Computed values

Q: What does r2SCAN+U ΔSCF, scaled to measurement give for K2NaAlO3 [Cmme] (site: K)?
A: The estimated lowest Eu²⁺ 4f→5d absorption energy is 2.48 eV.